The (101) surface of EuFe2P2 (I4/mmm, #139) (slab thickness = 7.1 Å) was studied in r2SCAN meta-GGA, where its specific surface energy equals 1.2 J/m².
Within DFT (PBEsol), the (001) surface of Pd2AsSe (P2_1/c, #14) (slab thickness = 11.4 Å) is found to have a specific surface energy of 0.9 J/m².
The (100) surface of MgLaIrGe2 (I-4m2, #119) (slab thickness = 6.2 Å) was studied in BEEF-vdW (remark: doubtful: it includes the strain energy of another functional's geometry), where its specific surface energy equals 1.3 J/m².
The (110) surface of Rb2VF2Cl4 (C2/m, #12) (slab thickness = 11.2 Å) was studied in DFT (PBEsol), where its specific surface energy equals 0.1 J/m².
Within TM, the (001) surface of Au3Ag2In (P2/m) (19.2 Å film) (remark: doubtful: it includes the strain energy of another functional's geometry) is found to have a specific surface energy of 1.1 J/m².
The (110) surface of Ta3WMo2 (P4/mmm, #123) (slab thickness = 6.8 Å) was studied in r2SCAN+rVV10, where its specific surface energy equals 3.4 J/m².
Within DFT (PBEsol), the (10-10) surface of NbCu2 (P6/mmm, #191) (slab thickness = 11.0 Å) is found to have a specific surface energy of 2.6 J/m².
Within r2SCAN meta-GGA, the (11-20) surface of CsFeGaF6 (P312) (10.8 Å film) is found to have a specific surface energy of 0.4 J/m².
Within r2SCAN meta-GGA, the (110) surface of V3S4 (C2/m) (15.3 Å film) (remark: not the ground state; doubtful: it includes the strain energy of another functional's geometry) is found to have a specific surface energy of 0.8 J/m².
Within PET-OMat-S (machine-learned potential), the (10-10) surface of Na3Ba3AsSb2 (P-62m, #189) (slab thickness = 21.6 Å) is found to have a specific surface energy of 0.5 J/m².
Within r2SCAN+SOC, the (100) surface of YPd2Si (Pnma, #62) (slab thickness = 7.3 Å) (remark: doubtful: it includes the strain energy of another functional's geometry) is found to have a specific surface energy of 1.7 J/m².
Within r2SCAN meta-GGA, the (100) surface of SrRuP (P4/nmm, #129) (slab thickness = 4.0 Å) is found to have a specific surface energy of 1.2 J/m².
Within HSE12, the (100) surface of BeZn2Te3 (Imm2, #44) (slab thickness = 8.4 Å) (remark: doubtful: it includes the strain energy of another functional's geometry) is found to have a specific surface energy of 0.3 J/m².
Within MACE-MPA-0 (machine-learned potential), the (100) surface of Ta2MoSi2 (P4/mbm, #127) (slab thickness = 13.1 Å) is found to have a specific surface energy of 2.5 J/m².
The (11-20) surface of Be2Hf (P6/mmm) (7.5 Å film) was studied in r2SCAN meta-GGA, where its specific surface energy equals 2.8 J/m².
Within r2SCAN meta-GGA, the (110) surface of Zr3NbCu2 (P4/mmm, #123) (slab thickness = 9.3 Å) is found to have a specific surface energy of 1.7 J/m².